Computed values

[PBE+D3(BJ)] orthorhombic HfGe2TiO8 (Pmm2, no. 25): formation energy from the elements = -2.34 eV/atom
[r2SCAN] tetragonal NbScC2 (P4/mmm, no. 123): density ρ = 5.753 g/cm3, mean distance to the closest neighbouring atom = 2.251 Å, cell length a = 3.222 Å, lattice parameter c = 4.501 Å, average of the 2 shortest interatomic distances from the C site = 2.251 Å
[mBJ] tetragonal Hf2LaNaO6 (I-42m, no. 121): calculated direct gap Eg,dir = 4.237 eV
[PW91] monoclinic NbTaC2 (Cm, no. 8), on the lattice of TaNbN2: electronic DOS in a window of about ±0.4 eV centered on the Fermi energy = 0.315 states/eV per atom
[PBEsol] hexagonal yttria (P-3m1, no. 164), +1.5% shear strain between [11-20] and [0001]: static relative permittivity = 19.3; vs observed: Y2O3 (Ia-3): static permittivity 15 (gate dielectric)
[PBEsol] δ-yttrium dihydride: lowest zone-center optical phonon frequency (negative if imaginary) = 944.9 cm⁻¹
[r2SCAN] cubic perovskite calcium hafnate, at 1.5 GPa: density ρ = 6.625 g/cm3
[PET-OMAD-S (machine-learned potential)] 4H-germanium, -1% biaxial strain in the (0001) plane: lowest zone-center optical phonon frequency (negative if imaginary) = 47.84 cm⁻¹